DFT results

formula  system  theory  remark  result
O-site N dopant in a-InGaZnO₄  parent site O, CN = 3: Ga (1.82 Å), Zn (2.01 Å), In (2.11 Å)  r²SCAN  a learned potential made the glass; not checked against measurements, and a related check on crystals missed; a single hole may be bound too weakly; one site in one model  correlation energy U -0.31 eV
N vacancy close to the Si₃N₄/Al₀.₂₅Ga₀.₇₅N interface for the two polar orientations of Al₀.₂₅Ga₀.₇₅N  a-Si₃N₄/Al₀.₂₅Ga₀.₇₅N(000-1) N-face, interface 2, 4.0 Å into the a-Si₃N₄, site bonded to 3 Si  TASK  one site in one model; not converged with the cell's size; the same calculation in HSE06 missed its lab check  effective Hubbard correlation energy U of the defect at charge +2 -1.00 eV
nitrogen vacancy near the Si₃N₄/Si(111) interface  distance to interface 2 = 4.2 Å, in a-Si₃N₄, Si coordination number 3  TASK  one site in one model; includes a wider rearrangement of the stack; not converged with the cell's size; the same calculation in HSE06 missed its lab check  effective Hubbard correlation energy U of the defect at charge 0 0.92 eV
near-interface dangling-bond defect on a Si atom bonded to three other Si atoms, in HfO₂/SiO₂ on (001) silicon  0.7 Å inside the Si from interface 4, where its bottom (001) surface meets SiO₂  HSE  one site in one model; this method failed its lab check  effective Hubbard correlation energy U of the defect at charge 0 0.86 eV
normal Si-Si bond in the near-interface region of SiO₂ on (001)-oriented Si (model 2)  1.9 Å into the Si from interface 1, at a site bonded to 2 O + 2 Si  r²SCAN  one site in one model; the same calculation in HSE06 missed its lab check  effective Hubbard correlation energy U of the defect at charge +1 -1.31 eV
near-interface Ge vacancy in SiO₂/Si₀.₇₅Ge₀.₂₅(001) (Si₀.₇₅Ge₀.₂₅ pseudomorphic to Si)  7.7 Å deep in Si₀.₇₅Ge₀.₂₅ from interface 1, site coordinated by 1 Ge and 3 Si  HISS  one site in one model; not converged with the cell's size; the same calculation in HSE06 missed its lab check  effective Hubbard correlation energy U of the defect at charge 0 0.20 eV; effective Hubbard correlation energy U of the defect at charge -1 0.53 eV
a Si dangling bond (backed by three C) near the interface of SiO2 on the polar faces of 4H-SiC  0.8 Å into the 4H-SiC from interface 1, the Si face, (0001), of 4H-SiC against SiO2  r²SCAN  one site in one model; the same calculation in HSE06 failed its lab check  effective Hubbard correlation energy U of the defect at charge 0 1.41 eV
an interstitial O2 molecule in amorphous Ga2O3  at a site beside a void where it rests at charge 0 as a triplet O2 molecule, with O bonded to no metal, and O bonded to no metal  HSE06 (relaxed in HSE06)  a learned potential made the glass; not checked against measurements, and a related check on crystals missed; one site in one model  correlation energy U -1.52 eV
missing O atom near the interface of Al₂O₃ on In₀.₅Ga₀.₅As(001) terminated by cations  0.8 Å into the amorphous Al2O3 from interface 2, the lower cation-terminated (001) face of In0.5Ga0.5As against Al2O3, at a site bonded to 1 Al + 1 Ga + 1 In  r²SCAN  one site in one model; includes a wider rearrangement of the stack; the same calculation in HSE06 missed its lab check  effective Hubbard correlation energy U of the defect at charge 0 1.18 eV; effective Hubbard correlation energy U of the defect at charge -1 0.02 eV
one N atom replacing one O atom in amorphous In-Ga oxide (In:Ga atomic ratio 2:1)  on a host O site, original nearest neighbours Ga (1.92 Å), Ga (1.94 Å) and In (2.06 Å)  r²SCAN  a learned potential made the glass; not checked against measurements, and a related check on crystals missed; a single hole may be bound too weakly; one site in one model; in a larger cell the conduction band may take its electrons  correlation energy U -0.11 eV
O interstitial near the o-HfO₂(100)/a-SiO₂ interface  1.3 Å into the amorphous SiO2 from interface 1, bonded to 1 O + 1 Si at charge 0, bonded to 1 Hf + 1 Si at charge -2  TASK  one site in one model; the same calculation in HSE06 missed its lab check  effective Hubbard correlation energy U of the defect at charge -1 -1.13 eV
N on O's site in amorphous In-Ga-Zn oxide (In:Ga:Zn = 2:1:1)  at an O site originally bonded to Ga at 1.86 Å, Ga at 1.90 Å, In at 2.05 Å  HSE06 (relaxed in HSE06)  a learned potential made the glass; not checked against measurements, and a related check on crystals missed; one site in one model  correlation energy U 0.84 eV
interstitial O₂ molecule in amorphous In-Ga-Zn oxide (In:Ga:Zn = 2:3:1)  at a void-edge site hosting molecular O₂ (S = 1) at q = 0, neither O coordinated to a metal  DD-PBE0  a learned potential made the glass; not checked against measurements, and a related check on crystals missed; one site in one model; includes a lasting rearrangement of the glass  correlation energy U -0.02 eV
O_i in a-In-Ga-Zn-O (In:Ga:Zn = 1:4:1)  at a site where it rests at charge 0 as a peroxide ion, with O bonded to Ga at 2.06 Å, In at 2.26 Å, Zn at 2.29 Å, and O bonded to Ga at 1.97 Å, In at 2.17 Å  HISS  a learned potential made the glass; not checked against measurements, and a related check on crystals missed; a single hole may be bound too weakly; one site in one model  correlation energy U -1.62 eV
interstitial O₂ molecule in amorphous In-Ga-Zn oxide (In:Ga:Zn = 1:2:1)  at a site beside a void where it rests at charge 0 as a triplet O2 molecule, with O bonded to In at 2.59 Å, and O bonded to In at 2.45 Å  HISS  a learned potential made the glass; not checked against measurements, and a related check on crystals missed; one site in one model; includes a lasting rearrangement of the glass  correlation energy U 0.92 eV
O_i in a-In-Ga-Zn-O (In:Ga:Zn = 3:2:1)  at a site where it rests at charge 0 as a peroxide ion, with O bonded to Ga at 1.94 Å, Ga at 2.00 Å, and O bonded to Zn at 1.97 Å, Zn at 2.35 Å  HSE  a learned potential made the glass; not checked against measurements, and a related check on crystals missed; a single hole may be bound too weakly; one site in one model  correlation energy U -0.33 eV
extra O atom at an interstitial site near the amorphous SiO₂/amorphous InGaZnO₄ interface  1.7 Å into the amorphous InGaZnO4 from interface 2, bonded to 1 O at charge +2, bonded to 1 Ga + 1 In + 1 Zn at charge -2  HSE  one site in one model; not converged with the cell's size; this method missed its lab check  effective Hubbard correlation energy U of the defect at charge +1 0.69 eV; effective Hubbard correlation energy U of the defect at charge 0 1.64 eV; effective Hubbard correlation energy U of the defect at charge -1 -1.18 eV
amorphous indium zinc oxide (In:Zn = 2:1 in atomic ratio) with interstitial oxygen  at a site where it rests at charge 0 as a peroxide ion, with O bonded to In at 2.21 Å, In at 2.27 Å, In at 2.27 Å, and O bonded to In at 2.09 Å, In at 2.36 Å, In at 2.64 Å  HSE06 (relaxed in HSE06)  a learned potential made the glass; not checked against measurements, and a related check on crystals missed; one site in one model  correlation energy U -0.75 eV
an interstitial O2 molecule in amorphous In-Ga oxide (In:Ga = 1:2)  at a site beside a void where it rests at charge 0 as a triplet O2 molecule, with O bonded to In at 2.48 Å, and O bonded to no metal  r²SCAN  a learned potential made the glass; not checked against measurements, and a related check on crystals missed; one site in one model  correlation energy U 0.07 eV
amorphous indium gallium oxide (In:Ga = 1:1) with self-trapped holes forming a peroxide defect of charge +2  on atoms up to a few Å from a valence-band-edge O atom initially bound to Ga at 1.88 Å and to In at 2.06 and 2.08 Å  HISS  a learned potential made the glass; not checked against measurements, and a related check on crystals missed; a single hole may be bound too weakly; one site in one model  correlation energy U -0.21 eV
an O vacancy near the interface of amorphous HfO2 on amorphous InGaZn4O7  6.7 Å into the amorphous InGaZn4O7 from interface 1, at a site bonded to 2 Ga + 1 Zn  r²SCAN  one site in one model; not converged with the cell's size; a lower structure may be missing; the same calculation in HSE06 missed its lab check  effective Hubbard correlation energy U of the defect at charge +1 -2.38 eV
interstitial H near the interface of amorphous Al2O3 on amorphous In3GaZn2O8  0.2 Å into the amorphous Al2O3 from interface 2, bonded to 1 O at charge +1, bonded to 1 Ga at charge -1  HSE  one site in one model; the H stays a proton, with its electrons on the stack's own atoms; this method missed its lab check  effective Hubbard correlation energy U of the defect at charge 0 -2.19 eV
amorphous indium gallium oxide (In:Ga = 3:1 in atomic ratio) with interstitial oxygen  at a site where it rests at charge 0 as a peroxide ion, with O bonded to In at 2.16 Å, In at 2.25 Å, In at 2.45 Å, and O bonded to Ga at 2.01 Å, In at 2.10 Å  r²SCAN  a learned potential made the glass; not checked against measurements, and a related check on crystals missed; a single hole may be bound too weakly; one site in one model; a lower form of another sort isn't counted  correlation energy U -0.95 eV
one N atom replacing one O atom in amorphous Ga-Zn oxide (Ga:Zn atomic ratio 1:5)  on a host O site, original nearest neighbours Zn (1.88 Å), Zn (1.90 Å) and Ga (1.98 Å)  r²SCAN  a learned potential made the glass; not checked against measurements, and a related check on crystals missed; a single hole may be bound too weakly; one site in one model; includes a lasting rearrangement of the glass  correlation energy U -0.02 eV